Calculated properties

r2SCAN with HSE06 band edges run on CdMgP₄Si₂ (I4̄), Va_Mg center finished: (-/2-) thermodynamic transition level above the valence band edge = 0.92 eV, (-/2-) thermodynamic transition level below the conduction band edge = 1.19 eV
r2SCAN with HSE06 band edges run on tetragonal PdS, Va_S center (remark: further charges may be stable) finished: (2+/+) thermodynamic transition level above the valence band edge = 0.60 eV, (2+/+) thermodynamic transition level below the conduction band edge = 0.25 eV, (+/0) thermodynamic transition level above the valence band edge = 0.75 eV, (+/0) thermodynamic transition level below the conduction band edge = 0.10 eV
HSE run on Br₂LaS₂Sb (P2₁/c), Sb_La center, Wyck. 4e, frac. coords [0.38, 0.62, 0.26] (remark: further charges may be stable) finished: (0/-) thermodynamic transition level above the valence band edge = 2.20 eV, (0/-) thermodynamic transition level below the conduction band edge = 0.79 eV, (-/2-) thermodynamic transition level above the valence band edge = 2.71 eV, (-/2-) thermodynamic transition level below the conduction band edge = 0.28 eV
DD-RSH-CAM run on ZnTi(BO3)2 (P21/c), N on O's site, site 4e at 0.48 0.54 0.76 finished: (+/0) thermodynamic transition level above the valence band edge = 2.12 eV, (+/0) thermodynamic transition level below the conduction band edge = 3.83 eV, (0/-) thermodynamic transition level above the valence band edge = 3.17 eV, (0/-) thermodynamic transition level below the conduction band edge = 2.79 eV